Formula & Symmetry & Functional & Remark & Result \\
\hline
trigonal cobalt(II) pyroarsenate & #162 & r2SCAN+U & the crystal is unstable & ΔE for O$_2$ release 2.18 eV per molecule \\
tetragonal actinium iron aluminum oxide Ac$_2$FeAlO$_6$ & #127 & r2SCAN+U & the crystal is unstable & ΔE for O$_2$ release 6.58 eV per molecule \\
monoclinic barium strontium iridium oxide Ba$_2$SrIrO$_6$ & #12 & r2SCAN & - & ΔE for O$_2$ release 3.81 eV per molecule; mass of O$_2$ liberated in step 1 per unit mass of starting material 4.1 % \\
cubic lanthanum cobaltate & #221 & r2SCAN & the crystal is unstable & ΔE for O$_2$ release 4.47 eV per molecule \\
rhombohedral Ir$_2$YBa$_4$NaO$_{12}$ & #166 & r2SCAN & - & ΔE for O$_2$ release 3.75 eV per molecule; mass of O$_2$ liberated in step 1 per unit mass of starting material 2.6 % \\
triclinic TaFeAcSrO$_6$ & #1 & r2SCAN+U & - & ΔE for O$_2$ release 6.65 eV per molecule; mass of O$_2$ liberated in step 1 per unit mass of starting material 1.6 % \\
cubic perovskite strontium ferrate(IV) & #221 & r2SCAN & - & ΔE for O$_2$ release 2.04 eV per molecule; mass of O$_2$ liberated in step 1 per unit mass of starting material 2.1 % \\
orthorhombic calcium tin oxide CaSn$_2$O$_4$ & #74 & r2SCAN & the crystal is unstable & ΔE for O$_2$ release 3.94 eV per molecule \\